With DFT-PBE, we obtain for ordered Hf₀.₄Zr₀.₆Se₂ (C2/m) a mean distance from the Se site to its 4 nearest neighbours of 2.862 Å.
Calculations on ordered Mg₀.₅Cd₀.₂₅Zn₀.₂₅Se (Pm) with DFT-PBEsol yield a mean distance from the Se site to its 4 nearest neighbours of 2.556 Å.
With DFT-PBEsol, we obtain for ordered Mg₀.₂₅Zn₀.₇₅Se (Cm) a mean distance from the Se site to its 4 nearest neighbours of 2.475 Å.
Calculations on BeSeO4 (I-4) (on the lattice of BeSO4) with DFT-PBEsol (remark: doubtful) yield a mean distance from the Se site to its 4 nearest neighbours of 1.658 Å.
With DFT-PBEsol, we obtain for CdHg₂Se₆Zn₃ (Cm) a mean distance from the Se site to its 4 nearest neighbours of 2.551 Å.
With DFT-PBEsol, we obtain for Cd3HgSe4 (Pm) a mean distance from the Se site to its 4 nearest neighbours of 2.639 Å.
Calculations on HNaO₄Se (P2₁/c) with DFT-r2SCAN yield a mean distance from the Se site to its 4 nearest neighbours of 1.663 Å.
With DFT-PBEsol, we obtain for CdHg₂Se₃ (Cm) a mean distance from the Se site to its 4 nearest neighbours of 2.652 Å.